First-principles data

With r²SCAN, we obtain for an O atom (bonded to 1 In, 1 Ga and 1 Zn at 1.83 to 2.19 Å) in amorphous 2:1:1 indium-gallium-zinc oxide (defect-free, quenched sample 8) (remark: such values missed their lab check; a learned potential made the glass; the sign means little, as η is near 1) a quadrupole coupling C_Q of ¹⁷O of 3.46 MHz and a field-gradient asymmetry η of 0.94. With r²SCAN, we obtain for an O atom (bonded to 2 In and 1 Zn; 3.18 Å from the defect) at an O vacancy (charge +2; the missing O was bonded to 2 In and 1 Ga; nearest metals Ga at 1.8 Å, In at 2.4 Å, In at 2.6 Å, Zn at 3.2 Å and In at 3.5 Å) in amorphous 5:1:6 indium-gallium-zinc oxide (remark: such values missed their lab check; a learned potential made the glass) a quadrupole coupling C_Q of ¹⁷O of 6.41 MHz and a field-gradient asymmetry η of 0.45. With HSE06 on r2SCAN geometries, we obtain for an O atom (bonded to 1 In, 2 Ga and 1 Zn; 3.52 Å from the defect) at interstitial H (charge +1; as a hydroxyl; nearest metals Ga at 2.4 Å, Ga at 2.4 Å, Ga at 2.8 Å, Zn at 3.0 Å and Ga at 3.1 Å) in amorphous In-Ga-Zn oxide (In:Ga:Zn = 1:4:1) (remark: such values missed their lab check; a learned potential made the glass; the sign means little, as η is near 1) a quadrupole coupling C_Q of ¹⁷O of 4.14 MHz. With HSE06 on r2SCAN geometries, we obtain for an O atom (bonded to 2 Ga and 1 Zn at 1.86 to 1.90 Å) in amorphous 1:3:6 indium-gallium-zinc oxide (defect-free, quenched sample 5) (remark: such values missed their lab check; a learned potential made the glass) a quadrupole coupling C_Q of ¹⁷O of 4.96 MHz. Calculations on an O atom (bonded to 1 Ga and 3 Zn at 1.90 to 2.30 Å) (the lower in coupling of 2 such) in a-Ga-Zn-O (cation ratio Ga:Zn = 1:2) (defect-free, quenched sample 5) with HSE06 on r2SCAN geometries (remark: such values missed their lab check; a learned potential made the glass) yield a quadrupole coupling C_Q of ¹⁷O of 2.43 MHz. With HSE06 on r2SCAN geometries, we obtain for an O atom (bonded to 2 Ga and 1 Zn; 3.87 Å from the defect) at an O vacancy with one H 4.1 Å away (charge -1; as H on metal; the missing O was bonded to 2 Ga and 1 Zn; the metals nearest to the vacant site are Zn at 1.3 Å, Ga at 1.4 Å, Ga at 2.5 Å, Ga at 3.3 Å and Ga at 3.7 Å) in amorphous Ga-Zn oxide (Ga:Zn = 2:1) (remark: such values missed their lab check; a learned potential made the glass; metals trap two of the electrons; includes a lasting rearrangement of the glass) a quadrupole coupling C_Q of ¹⁷O of 6.22 MHz. Calculations on an O atom (bonded to 3 In and 1 Zn; 3.85 Å from the defect) at interstitial H (charge +1; as a hydroxyl; nearest metals Zn at 2.4 Å, In at 2.5 Å, Zn at 2.5 Å, In at 2.6 Å and Zn at 3.0 Å) in a-In-Zn-O (cation ratio In:Zn = 1:3) with r²SCAN (remark: such values missed their lab check; a learned potential made the glass; the sign means little, as η is near 1) yield a quadrupole coupling C_Q of ¹⁷O of -1.80 MHz and a field-gradient asymmetry η of 0.94. Calculations on an O atom (bonded to 3 Ga and 1 Zn; 3.84 Å from the defect) at an O vacancy (charge +2; the missing O was bonded to 2 Ga and 1 Zn; nearest metals Zn at 1.8 Å, Ga at 2.0 Å, Ga at 2.4 Å, Ga at 3.0 Å and Zn at 3.2 Å) in amorphous Ga-Zn oxide (Ga:Zn = 1:1) with HSE06 on r2SCAN geometries (remark: such values missed their lab check; a learned potential made the glass; the sign means little, as η is near 1) yield a quadrupole coupling C_Q of ¹⁷O of 2.51 MHz. Calculations on an O atom (bonded to 3 In and 1 Zn at 2.10 to 2.20 Å) in amorphous In-Zn oxide (In:Zn = 2:1) (defect-free, quenched sample 3) with HSE06 on r2SCAN geometries (remark: such values missed their lab check; a learned potential made the glass) yield a quadrupole coupling C_Q of ¹⁷O of -2.80 MHz. With HSE06 on r2SCAN geometries, we obtain for an O atom (bonded to 1 In and 2 Ga; 2.73 Å from the defect) at interstitial H (charge +1; as a hydroxyl; nearest metals Ga at 2.5 Å, In at 2.6 Å, Ga at 2.7 Å, In at 2.9 Å and Ga at 2.9 Å) in amorphous In-Ga-Zn oxide (In:Ga:Zn = 2:3:1) (remark: such values missed their lab check; a learned potential made the glass) a quadrupole coupling C_Q of ¹⁷O of 5.68 MHz. Calculations on an O atom (bonded to 2 In and 1 Ga at 1.98 to 2.16 Å) in a-In-Ga-O (cation ratio In:Ga = 2:1) (defect-free, quenched sample 4) with r²SCAN (remark: such values missed their lab check; a learned potential made the glass) yield a quadrupole coupling C_Q of ¹⁷O of 4.47 MHz and a field-gradient asymmetry η of 0.77. With HSE06 on r2SCAN geometries, we obtain for an O atom (bonded to 1 In and 2 Ga; to 1 In and 3 Ga without the defect; 3.24 Å from the defect) at an O vacancy holding two H (charge 0; as two H on metals; the missing O was bonded to 3 Ga; nearest metals Ga at 2.0 Å, Ga at 2.1 Å, Ga at 2.5 Å, Ga at 3.4 Å and In at 3.5 Å) in a-In-Ga-O (cation ratio In:Ga = 1:5) (remark: such values missed their lab check; a learned potential made the glass) a quadrupole coupling C_Q of ¹⁷O of 4.25 MHz. With r²SCAN, we obtain for an O atom (bonded to 1 In and 2 Ga; 3.08 Å from the defect) at an O vacancy holding two H (charge 0; as two H on metals; the missing O was bonded to 1 In and 2 Ga; nearest metals Ga at 2.0 Å, Ga at 2.2 Å, In at 2.3 Å, Ga at 2.8 Å and Ga at 3.5 Å) in a-In-Ga-O (cation ratio In:Ga = 1:2) (remark: such values missed their lab check; a learned potential made the glass; the sign means little, as η is near 1) a quadrupole coupling C_Q of ¹⁷O of 2.14 MHz and a field-gradient asymmetry η of 0.91. Calculations on an O atom (bonded to 2 In and 2 Ga at 1.93 to 2.46 Å) in amorphous In-Ga-Zn oxide (In:Ga:Zn = 3:2:1) (defect-free, quenched sample 8) with r²SCAN (remark: such values missed their lab check; a learned potential made the glass) yield a quadrupole coupling C_Q of ¹⁷O of 2.76 MHz and a field-gradient asymmetry η of 0.30. With HSE06 on r2SCAN geometries, we obtain for an O atom (bonded to 4 In; 3.90 Å from the defect) at an O vacancy holding two H (charge +2; as one H on metal and a hydroxyl; the missing O was bonded to 3 In and 1 Ga; nearest metals In at 2.1 Å, Ga at 2.2 Å, In at 2.2 Å, In at 2.5 Å and In at 3.4 Å) in amorphous In-Ga oxide (In:Ga = 3:1) (remark: such values missed their lab check; a learned potential made the glass) a quadrupole coupling C_Q of ¹⁷O of -1.50 MHz. With r²SCAN, we obtain for an O atom (bonded to 1 In, 1 Ga and 1 Zn; 3.74 Å from the defect) at an O vacancy (charge 0; the missing O was bonded to 1 In and 2 Ga; nearest metals Ga at 1.5 Å, Ga at 1.8 Å, In at 2.9 Å, In at 2.9 Å and Zn at 3.2 Å) in amorphous 1:2:1 indium-gallium-zinc oxide (remark: such values missed their lab check; a learned potential made the glass) a quadrupole coupling C_Q of ¹⁷O of 4.85 MHz and a field-gradient asymmetry η of 0.39. Calculations on an O atom (bonded to 3 In; 3.74 Å from the defect) at interstitial H (charge +1; as a hydroxyl; nearest metals In at 2.5 Å, In at 2.6 Å, In at 2.7 Å, In at 2.8 Å and Zn at 2.9 Å) in a-In-Zn-O (cation ratio In:Zn = 5:1) with HSE06 on r2SCAN geometries (remark: such values missed their lab check; a learned potential made the glass) yield a quadrupole coupling C_Q of ¹⁷O of 5.98 MHz. With r²SCAN, we obtain for an O atom (bonded to 3 In and 1 Ga at 1.94 to 2.26 Å) in amorphous In-Ga-Zn oxide (In:Ga:Zn = 3:1:1) (defect-free, quenched sample 5) (remark: such values missed their lab check; a learned potential made the glass) a quadrupole coupling C_Q of ¹⁷O of 2.30 MHz and a field-gradient asymmetry η of 0.57. Calculations on an O atom (bonded to 2 In and 2 Ga; 3.96 Å from the defect) at an O vacancy holding two H (charge +2; as one H on metal and a hydroxyl; the missing O was bonded to 2 In and 2 Zn; nearest metals In at 2.1 Å, In at 2.1 Å, Zn at 2.2 Å, Zn at 2.5 Å and Ga at 3.4 Å) in amorphous InGaZnO4 cooled from the melt at 3 K/ps with LAK on r2SCAN geometries (remark: such values missed their lab check; a learned potential made the glass) yield a quadrupole coupling C_Q of ¹⁷O of -2.20 MHz. With r²SCAN, we obtain for an O atom (bonded to 3 Ga and 1 Zn; to 2 Ga and 1 Zn without the defect; 2.51 Å from the defect) at an O vacancy (charge +2; the missing O was bonded to 3 Ga; nearest metals Ga at 1.9 Å, Ga at 2.8 Å, Ga at 2.9 Å, Ga at 3.1 Å and Ga at 3.6 Å) in a-Ga-Zn-O (cation ratio Ga:Zn = 5:1) (remark: such values missed their lab check; a learned potential made the glass; includes a lasting rearrangement of the glass) a quadrupole coupling C_Q of ¹⁷O of 3.05 MHz and a field-gradient asymmetry η of 0.77. Calculations on an O atom (bonded to 1 In, 1 Ga and 2 Zn; 3.88 Å from the defect) at interstitial H (charge -1; as a hydroxyl; nearest metals Zn at 2.3 Å, Zn at 2.4 Å, Ga at 2.6 Å, In at 2.6 Å and In at 3.0 Å) in amorphous 1:3:2 indium-gallium-zinc oxide with LAK on r2SCAN geometries (remark: such values missed their lab check; a learned potential made the glass; metals trap two of the electrons, and in HSE06 such forms are almost never as stable as charge +1) yield a quadrupole coupling C_Q of ¹⁷O of 2.12 MHz. Calculations on an O atom (bonded to 2 In and 1 Ga; 3.13 Å from the defect) at an O vacancy holding one H (charge -1; as H on metal; the missing O was bonded to 4 In; nearest metals In at 1.8 Å, In at 2.1 Å, In at 2.5 Å, In at 2.5 Å and Ga at 3.4 Å) in amorphous 4:1:1 indium-gallium-zinc oxide with HSE06 on r2SCAN geometries (remark: such values missed their lab check; a learned potential made the glass; it may ionize in a larger cell; metals trap two of the electrons, and in HSE06 such forms are almost never as stable as charge +1) yield a quadrupole coupling C_Q of ¹⁷O of 5.23 MHz. With LAK on r2SCAN geometries, we obtain for an O atom (bonded to 1 In and 2 Ga; 2.50 Å from the defect) at an O vacancy holding one H (charge -1; as H on metal; the missing O was bonded to 2 In and 1 Ga; nearest metals Ga at 1.5 Å, In at 1.8 Å, In at 2.3 Å, Ga at 3.0 Å and Ga at 3.3 Å) in amorphous In-Ga oxide (In:Ga = 1:1) (remark: such values missed their lab check; a learned potential made the glass; it may ionize in a larger cell; metals trap two of the electrons, and in HSE06 such forms are almost never as stable as charge +1) a quadrupole coupling C_Q of ¹⁷O of 4.94 MHz. Calculations on an O atom (bonded to 3 Ga; 2.80 Å from the defect) at an O vacancy (charge +2; the missing O was bonded to 3 Ga; nearest metals Ga at 2.1 Å, Ga at 2.2 Å, Ga at 3.0 Å, Ga at 3.1 Å and Ga at 3.3 Å) in non-crystalline Ga2O3 with LAK on r2SCAN geometries (remark: such values missed their lab check; a learned potential made the glass) yield a quadrupole coupling C_Q of ¹⁷O of 6.21 MHz. Calculations on an O atom (bonded to 1 In and 3 Zn; 2.72 Å from the defect) at an O vacancy holding one H (charge +1; as H on metal; the missing O was bonded to 1 In and 3 Zn; nearest metals Zn at 1.7 Å, In at 1.9 Å, Zn at 2.2 Å, Zn at 2.7 Å and In at 3.3 Å) in a-In-Zn-O (cation ratio In:Zn = 1:2) with LAK on r2SCAN geometries (remark: such values missed their lab check; a learned potential made the glass) yield a quadrupole coupling C_Q of ¹⁷O of -3.44 MHz. With LAK on r2SCAN geometries, we obtain for an O atom (bonded to 4 Zn; 3.55 Å from the defect) at interstitial H (charge +1; as a hydroxyl; nearest metals Zn at 2.4 Å, Zn at 2.5 Å, Zn at 2.5 Å, Zn at 2.6 Å and Zn at 2.8 Å) in a-Ga-Zn-O (cation ratio Ga:Zn = 1:5) (remark: such values missed their lab check; a learned potential made the glass; includes a lasting rearrangement of the glass; the sign means little, as η is near 1) a quadrupole coupling C_Q of ¹⁷O of -2.38 MHz. With LAK on r2SCAN geometries, we obtain for an O atom (bonded to 1 In and 2 Zn; to 1 In and 3 Zn without the defect; 1.73 Å from the defect) at interstitial H (charge +1; as a hydroxyl; nearest metals Zn at 2.2 Å, Zn at 2.4 Å, Zn at 2.6 Å, Zn at 2.7 Å and In at 2.8 Å) in amorphous In-Zn oxide (In:Zn = 1:5) (remark: such values missed their lab check; a learned potential made the glass) a quadrupole coupling C_Q of ¹⁷O of 3.15 MHz. With LAK on r2SCAN geometries, we obtain for an O atom (bonded to 2 In and 1 Zn; 3.62 Å from the defect) at an O vacancy holding one H (charge -1; as H on metal; the missing O was bonded to 3 In; nearest metals In at 2.1 Å, In at 2.2 Å, In at 2.3 Å, Zn at 3.1 Å and Zn at 3.2 Å) in a-In-Zn-O (cation ratio In:Zn = 1:1) (remark: such values missed their lab check; a learned potential made the glass; it may ionize in a larger cell; metals trap two of the electrons, and in HSE06 such forms are almost never as stable as charge +1) a quadrupole coupling C_Q of ¹⁷O of 3.35 MHz.